Computed values

Compound; Space group; Theory; Result
Al4GaP5; R3m, no. 160; r2SCAN+rVV10; calculated band gap 2.15 eV
W2CuGa2Al3; P-4m2; revTPSS; ΔE_f -0.11 eV/atom